Task: estimate the r²SCAN result for Ti<sub>2</sub>NiB<sub>2</sub> (space group #127).
Answer: a 5.504 Å and length of lattice vector c 3.414 Å

Q: What does GGA-PBEsol give for an Al<sub>Ni</sub> center in FeCoNi (space group #44) (1 in every 9 substituted)?
A: The a is 2.448 Å, the unit-cell edge length b is 3.533 Å, the length of lattice vector c is 7.451 Å, the average of the 12 shortest interatomic distances from the doping site is 2.513 Å and the relative variation of the volume per atom is 0.483 %.

Task: estimate the r²SCAN result for a Li<sub>Zn</sub> center (8-fold site) in Pd<sub>4</sub>Zn<sub>2</sub>SnGe (space group #123) (1 in every 8 substituted).
Answer: a 4.353 Å, length of lattice vector c 6.392 Å, average of the 8 shortest interatomic distances from the doping site 2.677 Å and relative variation of the volume per atom -0.856 %

Task: estimate the GGA-PBEsol result for a Cu<sub>Ni</sub> center (site 2 of 4) in Co<sub>3</sub>PdNi<sub>4</sub> (space group #160) (dopant: Cu, 6.25%).
Answer: a 2.512 Å, length of lattice vector c 48.63 Å, average of the 12 shortest interatomic distances from the doping site 2.495 Å and relative variation of the volume per atom 0.261 %

Task: estimate the r²SCAN result for a Mn<sub>V</sub> center in VPt<sub>3</sub> (space group #221) (1 in every 8 substituted).
Answer: a 3.898 Å, average of the 12 shortest interatomic distances from the doping site 2.778 Å and relative variation of the volume per atom -0.056 %

Q: What does r²SCAN give for a P<sub>O</sub> center (site 1 of 3) in BaGaTaO<sub>5</sub> (space group #15) (1 in every 20 substituted)?
A: The a is 7.140 Å, the unit-cell edge length b is 9.429 Å, the length of lattice vector c is 7.801 Å, the average of the 2 shortest interatomic distances from the doping site is 2.546 Å and the relative variation of the volume per atom is 2.341 %.

Task: estimate the r²SCAN result for a Mo<sub>Mg</sub> center in antifluorite Mg<sub>2</sub>Ge (space group #225) (1 in every 32 substituted).
Answer: a 6.359 Å, average of the 4 shortest interatomic distances from the doping site 2.710 Å and relative variation of the volume per atom -0.396 %

Q: What does r²SCAN give for an Au<sub>Sn</sub> center in Ti<sub>3</sub>Sn (space group #221) (1 in every 8 substituted)?
A: The a is 4.139 Å, the average of the 12 shortest interatomic distances from the doping site is 2.904 Å and the relative variation of the volume per atom is -1.123 %.

Q: What does r²SCAN give for Sn substituting for As (site 1 of 4) in Ga7BAs4Sb4 (space group P1) (1 in 8)?
A: The a is 4.091 Å, the unit-cell edge length b is 7.107 Å, the length of lattice vector c is 14.38 Å, the average of the 4 shortest interatomic distances from the doping site is 2.565 Å and the relative variation of the volume per atom is 1.454 %.

Q: What does r²SCAN give for RuRhNiAl<sub>3</sub> (space group #99)?
A: The a is 2.980 Å and the length of lattice vector c is 8.635 Å.

Task: estimate the r²SCAN result for HfMoPt<sub>4</sub>Si<sub>6</sub> (space group #6).
Answer: a 5.529 Å, unit-cell edge length b 3.543 Å and length of lattice vector c 9.403 Å

Q: What does HSE give for Pd substituting for Mg in wolframite-type MgMoO4 (space group P2/c) (1 in 4)?
A: The a is 4.720 Å, the unit-cell edge length b is 5.753 Å, the length of lattice vector c is 4.898 Å, the average of the 6 shortest interatomic distances from the doping site is 2.175 Å and the relative variation of the volume per atom is 2.120 %.

Q: What does r²SCAN give for Ba<sub>2</sub>Mg<sub>4</sub>In<sub>3</sub>Ga (space group #21)?
A: The a is 6.886 Å, the unit-cell edge length b is 6.907 Å and the length of lattice vector c is 12.25 Å.

Task: estimate the r²SCAN result for a Sn<sub>Al</sub> center in GaAl<sub>2</sub>C (space group #194) (1 in every 36 substituted).
Answer: a 3.064 Å, length of lattice vector c 13.24 Å, average of the 3 shortest interatomic distances from the doping site 2.287 Å and relative variation of the volume per atom 0.828 %

Task: estimate the r²SCAN result for Mn<sub>3</sub>CoAl<sub>4</sub> (space group #123).
Answer: a 2.761 Å and length of lattice vector c 13.54 Å

Q: What does GGA-PBEsol give for ErAuCu<sub>4</sub> (space group #216)?
A: The a is 7.003 Å.
In experiments on it, a = 7.079 Å (AuBe5 type, 298 K, annealed at 500 C, value read from a graph, X-ray powder diffraction).